Computed values

Ir$_{2}$Ni$_{3}$ (space group R$\bar{3}$m, No. 166) by r2SCAN => local magnetic moment on Ir 0.47 Bohr magnetons
HgMoO$_{6}$Ti (space group P3, No. 143) by r2SCAN => hole effective mass in the ab plane 1.3 m_e, c-axis hole effective mass 1.1 m_e
AgAu$_{2}$Ba$_{2}$ (space group Immm, No. 71) by r2SCAN => density of states at the Fermi energy 0.53 per eV per atom
Ti3Rh3Ge2Si (space group P-62m) by r2SCAN => electric field gradient V$_{zz}$ at Ge -1.57 ×10²¹ V/m², η of the EFG at Ge 0.00, magnitude of the Ge quadrupole coupling constant 7.43 MHz, highest zero-field quadrupole resonance frequency of the Ge nuclei 1.24 MHz, electric field gradient V$_{zz}$ at Si -2.82 ×10²¹ V/m², η of the EFG at Si 0.00
Cu$_{2}$F$_{6}$Ga (space group Pnnm, No. 58) by r2SCAN with spin–orbit coupling => Cu orbital moment for magnetization along the c axis 0.035 Bohr magnetons, orbital moment per Cu atom (M ∥ a) 0.055 Bohr magnetons
Cl$_{6}$Mn$_{2}$Sn (space group P$\bar{3}$1m, No. 162) by r2SCAN+U+rVV10 => atomic volume 24.8 Å^3/atom
Ba$_{3}$CrO$_{9}$Ta$_{2}$ (space group C2/m, No. 12) by r2SCAN+U => hull distance 14 meV/atom, crystal density 7.68 g/cc, heat of formation with spin-orbit effects included -3.213 eV per atom
Sb$_{3}$SrZn$_{3}$ (space group P6$_{3}$/m, No. 176) by r2SCAN+rVV10 => atomic volume 29.8 Å^3/atom
Co$_{2}$FeLa$_{8}$ (space group C2/m, No. 12) by r2SCAN => average QTAIM atomic volume of La 34.5 Å^3, average QTAIM atomic volume of Fe 23.4 Å^3, average QTAIM atomic volume of Co 24.3 Å^3
CuVF6 (space group I4/mmm) by r2SCAN => hole effective mass in the ab plane 4.2 m_e
AsBi$_{5}$Sr$_{8}$ (space group I$\bar{4}$, No. 82) by r2SCAN+rVV10 => average QTAIM atomic volume of Sr 21.8 Å^3, average QTAIM atomic volume of Bi 55.5 Å^3, average QTAIM atomic volume of As 47.1 Å^3
CsO$_{8}$Se$_{3}$Y (space group P$\bar{1}$, No. 2) by r2SCAN => atomic volume 17.3 Å^3/atom
BiCuHfS4 (space group Imma) by r2SCAN => shortest Cu–S bond length 2.31 Å, shortest Hf–S bond length 2.54 Å, shortest Bi–S bond length 2.77 Å
Ag$_{3}$GaO$_{8}$P$_{2}$ (space group C2/m, No. 12) by r2SCAN => hydrostatic pressure coefficient of the energy gap 16.7 meV/GPa, theoretical ∂E$_{g}$/∂(ln V) -1.73 eV, theoretical hydrostatic deformation potential of the lowest direct gap (dE/d ln V) -4.22 eV, inverse volume compressibility 104 GPa
Li2CoGeS4 (space group Pc) by r2SCAN => bulk modulus K 46 GPa
LuTa3O9 (space group Pnma) by r2SCAN => electron effective mass along the b axis 0.62 m_e, electron effective mass along c 2.4 m_e, electron effective mass along the a axis 7.0 m_e